Calculated properties

When the Ga_Si-Hᵢ associate in alpha-quartz SiO₂ (space group P3₂21) (charge -1, spin 1/2, about C1 symmetry, nucleus: O with 2 Si at 1.60 Å, 2.89 Å from the atom with the most spin) is calculated with r²SCAN on HSE06 geometries (remark: this charge is never the stable one), the e²qQ/h for ¹⁷O is -5.54 MHz and the atomic spin population (Voronoi partitioning) is 0.092 electrons.